Computed values

Crystal, Symmetry, Case, Theory, Remark, Surface energy per unit area [J/m2], observed
Zn2CuAg, R-3m, "(11-20) surface plane, 6.9 Å thick film", PBEsol, -, 1.3, -
Pt2Ta, Pnma, "(001) surface plane, 17.0 Å thick film", EAM (force field), -, 2.3, -
BiNiLa, F-43m, "(110) surface plane, 7.0 Å thick film", rMS-RPBEl, doubtful: it includes the strain energy of another functional's geometry, 0.9, -
NiAs-type NbS, P63/mmc, "(10-10) surface plane, 8.5 Å thick film", r2SCAN, -, 1.0, -
Ti2Te, C2/m, "(001) surface plane, 9.4 Å thick film", r2SCAN, -, 0.5, -
Co, Fm-3m, "(111) surface, 14.0 Å film", MEAM (force field), -, 2.1, "Co (Fm-3m): mean surface energy = 1.95 J/m² (solid-vapour, near melting point)"
Ni8Co4Mn, C2/m, "(100) surface plane, 11.7 Å thick film", PET-OMat-S (machine-learned potential), -, 2.6, -
PtPd3Ge2, C2/c, "(001) surface plane, 5.7 Å thick film", SevenNet-0 (machine-learned potential), -, 1.0, -
Hf3Rh2PdGaAl2, Amm2, "(010) surface, 12.4 Å film", HSE06, doubtful: it includes the strain energy of another functional's geometry, 2.4, -
Sc2SbS, R-3m, "(10-10) surface plane, 9.9 Å thick film", LDA, doubtful: it includes the strain energy of another functional's geometry, 1.3, -
L10 FeNi, P4/mmm, "(110) surface, 3.5 Å film", PBEsol, -, 2.7, -
Mo5W4, I4/mmm, "(110) surface plane, 6.7 Å thick film", PET-MAD-S 1.6 (machine-learned potential), -, 3.2, -